We ran DD-RSH-CAM on Sb vacancy in Sr2ScSbO6 (P21/c) (remark: further charges may be stable) and found that its E(1-/5-) - E_VBM is 3.29 eV and its E_CBM - E(1-/5-) is 4.05 eV. When an indium-on-zinc antisite defect in GaInO4Zn (R3m, No. 160) is calculated with r2SCAN with HSE06 band edges (remark: further charges may be stable), the E(1+/0) - E_VBM is 2.98 eV. We ran DD-RSH-CAM on In on Cu's site in CuInTe2 (I-42d) (remark: further charges may be stable) and found that its E(2+/0) - E_VBM is 0.96 eV and its E_CBM - E(2+/0) is 0.38 eV. We ran r2SCAN with HSE06 band edges on a manganese-for-zinc substitution in OZn (remark: this method failed its lab check on such levels) and found that its E(3+/2+) - E_VBM is 0.28 eV, its E(2+/1+) - E_VBM is 0.73 eV, its E_CBM - E(2+/1+) is 1.80 eV, its E(1+/0) - E_VBM is 1.47 eV and its E_CBM - E(1+/0) is 1.06 eV. When an aluminum-site vacancy in Al2Ca3O12Si3 (Ia-3d, No. 230) is calculated with HSE06, the E(1-/3-) - E_VBM is 2.29 eV and the E_CBM - E(1-/3-) is 4.77 eV. We ran HSE06 on P vacancy in pyrite-type PtP2 (Pa-3) and found that its E(2-/3-) - E_VBM is 1.34 eV and its E_CBM - E(2-/3-) is 0.34 eV. When H vacancy in BaGaSnH (P3m1) is calculated with HSE06, the E(1+/0) - E_VBM is 0.36 eV, the E_CBM - E(1+/0) is 0.46 eV, the E(0/1-) - E_VBM is 0.54 eV and the E_CBM - E(0/1-) is 0.28 eV. When cobalt at an interstitial site in monoclinic O2Zr (P21/c, No. 14) is calculated with r2SCAN with HSE06 band edges, the E(4+/3+) - E_VBM is 0.36 eV. When an aluminum-site vacancy adjacent to a strontium-for-lanthanum substitution in rhombohedral AlLaO3 is calculated with HSE06 (remark: the host may rearrange around Sr_La–v_Al(+1); a lower state of Sr_La–v_Al(+1) may be missing; the host may rearrange around Sr_La–v_Al(0); a level of Sr_La–v_Al may be missing), the E(1+/0) - E_VBM is 0.75 eV and the E_CBM - E(1+/0) is 4.72 eV. We ran r2SCAN with HSE06 band edges on a cobalt-for-calcium substitution in ordered Sr0.5Ca0.5O (I41/amd, No. 141) and found that its E(3+/2+) - E_VBM is 0.17 eV. We ran HSE06 on P on Si's site in Cu2ZnSiTe3S (Cm) and found that its E(1+/0) - E_VBM is 0.52 eV, its E_CBM - E(1+/0) is 0.59 eV, its E(0/1-) - E_VBM is 0.68 eV and its E_CBM - E(0/1-) is 0.42 eV. When a chromium-for-indium substitution in ordered InAs0.75P0.25 (Pmm2, No. 25) (Wyck. 1b, frac. coords. 0 0.5 0.02) is calculated with HSE06, the E(0/1-) - E_VBM is 0.46 eV and the E_CBM - E(0/1-) is 0.18 eV. We ran DD-RSH-CAM on a vanadium-for-lithium substitution in antifluorite Li2O and found that its E(4+/3+) - E_VBM is 0.61 eV and its E_CBM - E(2+/1+) is 4.00 eV. We ran DD-RSH-CAM on a calcium interstitial in CaGeMg (Pnma, No. 62) (remark: further charges may be stable) and found that its E(2+/1+) - E_VBM is 0.14 eV, its E_CBM - E(2+/1+) is 0.05 eV, its E(1+/0) - E_VBM is 0.17 eV and its E_CBM - E(1+/0) is 0.01 eV. We ran HSE06 on a magnesium-site vacancy in Bi3LaMg3 (R-3, No. 148) (remark: further charges may be stable) and found that its E(0/1-) - E_VBM is 0.01 eV, its E_CBM - E(0/1-) is 1.03 eV, its E(1-/2-) - E_VBM is 0.05 eV and its E_CBM - E(1-/2-) is 1.00 eV. When interstitial N in InGa3N4 (Cm) is calculated with r2SCAN with HSE06 band edges, the E(3+/2+) - E_VBM is 0.12 eV, the E_CBM - E(3+/2+) is 2.06 eV and the E(2+/1+) - E_VBM is 0.38 eV. We ran HSE06 on Pt on Na's site in Na2PtSe2 (Cmc21) (site 4a at 0 0.06 0) and found that its E(1+/0) - E_VBM is 0.79 eV, its E_CBM - E(1+/0) is 1.04 eV, its E(0/1-) - E_VBM is 1.14 eV and its E_CBM - E(0/1-) is 0.69 eV. When Gd on Cu's site in Cu6NbVTe8 (P-42m) (site 2g at 0 0 0.25) is calculated with r2SCAN+rVV10 with HSE06 band edges (remark: further charges may be stable; 4f levels left out), the E(2+/1+) - E_VBM is 0.11 eV. When an oxygen interstitial in ordered Hf0.875Zr0.125O2 (P-1, No. 2) is calculated with r2SCAN with HSE06 band edges, the E(2+/1+) - E_VBM is 0.59 eV. We ran HSE06 on a tin interstitial in chalcopyrite As2BeSn (remark: further charges may be stable) and found that its E(3+/2+) - E_VBM is 0.27 eV, its E_CBM - E(3+/2+) is 1.07 eV, its E(2+/0) - E_VBM is 0.45 eV and its E_CBM - E(2+/0) is 0.89 eV. When a vanadium-for-magnesium substitution in As2MgO8Zn2 (P21/c, No. 14) is calculated with r2SCAN with HSE06 band edges (remark: further charges may be stable), the E(3+/2+) - E_VBM is 0.55 eV, the E_CBM - E(3+/2+) is 4.34 eV, the E(2+/1+) - E_VBM is 1.80 eV, the E_CBM - E(2+/1+) is 3.09 eV, the E(1+/0) - E_VBM is 3.68 eV and the E_CBM - E(1+/0) is 1.21 eV. We ran DD-RSH-CAM on titanium at an interstitial site in SeZn (remark: further charges may be stable; this method failed its lab check on such levels) and found that its E(3+/2+) - E_VBM is 0.24 eV and its E_CBM - E(2+/1+) is 0.91 eV. When hydrogen at an interstitial site in Al2As4Ca3 (C2/c, No. 15) is calculated with DD-RSH-CAM, the E(1+/1-) - E_VBM is 0.53 eV and the E_CBM - E(1+/1-) is 1.34 eV. When an oxygen divacancy in quartz-type GeO2 is calculated with HSE06 (remark: v_O–v_O(+4) may not be converged; v_O–v_O(+2) may not be converged), the E(4+/2+) - E_VBM is 2.28 eV and the E_CBM - E(4+/2+) is 3.28 eV. When a bromine-for-selenium substitution in AgCu2PSe4 (I-42m, No. 121) is calculated with HSE06 (remark: further charges may be stable), the E(0/1-) - E_VBM is 0.58 eV and the E_CBM - E(0/1-) is 0.68 eV. We ran DD-RSH-CAM on hydrogen at an interstitial site in AsIrSb (P21/c, No. 14) and found that its E(1+/1-) - E_VBM is 0.93 eV and its E_CBM - E(1+/1-) is 0.16 eV. When Ba on Si's site in amorphous Si2N2O (mean over sites) is calculated with r2SCAN (remark: the same calculation in HSE06 failed its lab check in oxides; a learned potential made the glass), the E(0/2-) - E_VBM is 0.97 eV. We ran r2SCAN with HSE06 band edges on a vanadium-for-zinc substitution in HO8P2RbZn2 (P-1, No. 2) (2i Wyckoff site with reduced coordinates (0.31, 0.39, 0.89)) and found that its E(3+/2+) - E_VBM is 0.13 eV. When interstitial O in Bi6ZnO7(PO4)2 (C2) is calculated with r2SCAN with HSE06 band edges, the E(3+/2+) - E_VBM is 0.80 eV. We ran r2SCAN with HSE06 band edges on a carbon-for-oxygen substitution in zircon-type ErO4P (remark: further charges may be stable; 4f levels left out) and found that its E(4+/2+) - E_VBM is 1.23 eV and its E_CBM - E(4+/2+) is 6.85 eV. When N on S's site in Cu2ZnIn2S5 (Cm) (site 2a at 0.3 0 0.53) is calculated with DD-RSH-CAM, the E(0/1-) - E_VBM is 0.77 eV and the E_CBM - E(0/1-) is 0.90 eV. When Cr on Cu's site in stannite Cu2HgSiTe4 (I-42m) is calculated with HSE06, the E(1+/0) - E_VBM is 0.25 eV and the E_CBM - E(1+/0) is 0.65 eV.